With GGA-PBEsol, we obtain for the Σ57 (445)[1-10] symmetric tilt grain boundary in fcc Ir (remark: not checked against measurements) a separation energy of 4.24 J m-2.